Simulation summary

Calculations on the reaction MoCl5 → MoCl4* + Cl* at a full inhibitor layer of aniline (bound by aniline + OH* → C6H6N* + H2O; 3.9 per nm²), less one molecule per cell, on amorphous Ta2O5 with 4.7 OH per nm² (1.27 nm² cell, gas at 10 Pa) with transition-state theory on HSE06-D3(BJ)//r2SCAN+rVV10 (remark: not checked against measurements; an unconfirmed saddle; one patch of a glass that a learned potential made; the adsorbed precursor is ionized, so this holds only at about one per cell; the slab has a lower form; with estimated vibrations) yield a lg(k/s⁻¹) for the reaction starting from the adsorbed state, 400 °C of 7.8. With transition-state theory on optB88-vdW//r2SCAN+rVV10, we obtain for the reaction MoCl5 → MoCl4* + Cl* at a full inhibitor layer of benzotriazole (bound by benzotriazole + OH* → C6H4N3* + H2O; 3.6 per nm²) on amorphous Al2O3 with 7.2 OH/nm² (A = 1.11 nm², P = 10 Pa) (remark: not checked against measurements; a structure isn't fully relaxed; from a constrained structure, not a true saddle; one patch of a glass that a learned potential made; the slab has a lower form; the top may be a constrained point on the way into the layer; with estimated vibrations) a lg(k/s⁻¹) for the reaction starting from the adsorbed state, 400 °C of -17.1. With transition-state theory on optB88-vdW//r2SCAN+rVV10, we obtain for the reaction [C5H14NSi]* + HfCl4 → Cl* + [C5H14NSi]HfCl3* at a full inhibitor layer of (dimethylamino)trimethylsilane (bound by SiMe3(NMe2) → SiC5H14N* + ½ H2; 2.0 per nm²) on clean W(110) surface (A = 1.48 nm², P = 10 Pa) (remark: not checked against measurements; from a constrained structure, not a true saddle; the top may be a constrained point on the way into the layer; with estimated vibrations) a lg(k/s⁻¹) for the reaction starting from the adsorbed state, 250 °C of 3.4. Calculations on the reaction O-[C3H9Si]* + Zr(NMe2)4 → O-Zr(NMe2)3* + [C3H9Si]NMe2 (Zr(NMe2)4 = tetrakis(dimethylamido)zirconium) at a full inhibitor layer of (dimethylamino)trimethylsilane (bound by SiMe3(NMe2) + H* → SiC3H9* + C2H7N; 2.8 per nm²), less one molecule per cell, on amorphous SiO2 with 4.1 OH/nm² (A = 1.45 nm², P = 10 Pa) with transition-state theory on HSE06-D3(BJ)//r2SCAN+rVV10 (remark: not checked against measurements; one patch of a glass that a learned potential made; the slab has a lower form; with estimated vibrations) yield a lg(k/s⁻¹) for the reaction starting from the adsorbed state, 250 °C of -14.0.